{"compound": "Sc₂O₂Se", "space_group": "P3̄m1, no. 164", "method": "rVV10", "remark": "without LO-TO splitting", "highest optical phonon frequency at Γ [1/cm]": 483}